Computed values

According to PET-OMat-S (machine-learned potential), a Ni atom occupying a Pd lattice site (site 2 of 4) in intermetallic PtPd9Bi2 (P4/mmm, no. 123) (1 in 18) has a substitution energy of 0.69 eV. According to SCAN+rVV10, Sc substituting for Lu in LuO2 (C2/m) (1 in 8) (remark: doubtful: it includes the strain energy of another functional's geometry) has a substitution energy of 0.19 eV. According to DFT (r2SCAN), a Cl atom occupying a S lattice site (site 1 of 3) in lanthanum nickel indium sulfide La3NiInS7 (P63, no. 173) (1 in 14) (remark: not the ground state; doubtful: the run may have ended in a false, metastable or unconverged electronic or spin state) has a substitution energy of 0.25 eV. According to DFT-PBEsol, a Gd atom occupying an Y lattice site in fergusonite yttrium orthoniobate (1 in 4) has a substitution energy of 0.24 eV. At the DFT-PBEsol level, a Sn atom occupying an Al lattice site (4-fold site) in intermetallic SrAg2Al2 (Cmme, no. 67) (1 in 12) shows a substitution energy of -0.27 eV. At the rMS-RPBEl level, a Br atom occupying a B lattice site in alpha-molybdenum diboride (P6/mmm, no. 191) (1 in 16) shows a substitution energy of 6.79 eV. At the BEEF-vdW level, a Nb atom occupying a W lattice site in radium scandium tungsten oxide Ra2ScWO6 (Fm-3m, no. 225) (1 in 4) (remark: doubtful: it includes the strain energy of another functional's geometry) shows a substitution energy of -2.61 eV. At the DFT (LDA) level, an In atom occupying a Ga lattice site in intermetallic MnRh6Ga (Pmmm, no. 47) (1 in 4) (remark: doubtful: it includes the strain energy of another functional's geometry) shows a substitution energy of 0.83 eV.